First-principles data

We ran kinetic Monte Carlo on r2SCAN (VASP) on the O/W(110) system after a total O2 exposure of 30 L at T = 400 K and found that its oxygen coverage is 0.47 ML.